First-principles data

When trigonal Ag₂Sn₃ in P-3m1 is calculated with PET-OMat-S (machine-learned potential) (remark: doubtful: it relaxed to a cell whose proportions differ from the given one's by over 8%), the cell volume per atom is 25.1 Å3/atom.

We ran PBE+D3(BJ) on trigonal MoReS₃Te in P3m1 (under biaxial strain of -1.5% in the (0001) plane, other dimensions fixed) and found that its mean nearest-neighbour (NN) spacing is 2.446 Å, its minimum first-shell coordination distance d_min of Re is 2.346 Å and its largest Re–ligand distance in the first coordination shell is 2.346 Å.

When orthorhombic ordered Mg₀.₇₅Zn₀.₂₅O in Pmmm ([100] axis strained uniaxially by -2%) is calculated with PBEsol, the cell volume per atom is 9.3 Å3/atom.

When orthorhombic La₂YScO₆ in Amm2 (under 5 GPa pressure) is calculated with LDA (remark: doubtful), the directionally averaged hole effective mass (harmonic mean) is 1.196 m_0.

When tetragonal Hf₃NbO₈ in P-4m2 (+2% (001) biaxial strain) is calculated with PET-OMat-S (machine-learned potential), the E_strained − E_unstrained is 14.78 meV/atom and the mean in-plane stress σ∥ (positive = tensile) is 10.30 GPa.

We ran rev-vdW-DF2 on monoclinic Si₃C₅ in Cm (in the Ge₃C₅ lattice) and found that its directionally averaged hole effective mass (harmonic mean) is 0.756 m_0.

We ran optB88-vdW on orthorhombic ditantalum pentoxide (Ta₂O₅) in Pmm2 and found that its electron band mass is 0.59 m_0.

We ran PBE on CuPt-ordered In₀.₅Al₀.₅P in R3m and found that its computed band gap Eg is 1.40 eV. In experiments on In0.5Al0.5P (alloy, F-43m), the smallest direct gap is 2.61 eV (film, 6e+17 carriers per cm³, p-type cladding layer in laser structure, photoreflectance).